DFT results

With HSE06 hybrid DFT, we obtain for monoclinic SnZrF6 (P2/c) a theoretical bandgap energy of 5.03 eV.
With DD-r2SCANH with spin-orbit coupling, we obtain for cubic PaNaXe2Br6 (Fm-3m) a theoretical bandgap energy of 4.66 eV.
Calculations on tetragonal GaCuSi2As4 (P-42c) with HSE06 hybrid DFT yield a theoretical bandgap energy of 0.68 eV.
Calculations on rhombohedral PbGe3Se4 (R3m) with HSE06 hybrid DFT yield a theoretical bandgap energy of 0.62 eV.
Calculations on tetragonal PbTiO3 (P4mm) with G0W0 with spin-orbit coupling yield a theoretical bandgap energy of 3.31 eV.
With r2SCAN meta-GGA, we obtain for Li4IrGe (Immm) a theoretical bandgap energy of 0.00 eV.
Measurements on NbO2 (I41/a) find a band gap of 0.88 eV. With HSE06 hybrid DFT, we obtain for monoclinic NbO2 (P21/c) a theoretical bandgap energy of 1.16 eV.
Calculations on Y2ZnN2S (P63/mmc) with GW (G0W0 from r2SCAN) yield a theoretical bandgap energy of 3.31 eV.